Calculations on gaseous ReOF (name: fluorooxorhenium) with ωB97M-V without VV10//ωB97X-D3(BJ) yield a dipole moment of 1.20 D.